Task: estimate the mBEEF result for lithium magnesium nickel hydride (Li<sub>2</sub>MgNi<sub>3</sub>H<sub>9</sub>) (P-3m1) (remark: doubtful: it includes the strain energy of another functional's geometry).
Answer: energy relative to the composition-weighted average of LiNiH<sub>3</sub> and MgNiH<sub>3</sub> in their Pm-3m forms -21.52 meV/atom